First-principles data

With r2SCAN meta-GGA, we obtain for CoTa4Si (space group Cmme, #67) a bulk modulus K of 230 GPa.
With DFT (PBEsol), we obtain for Pb2In5Ca (space group P4/mmm, #123) a bulk modulus K of 43 GPa.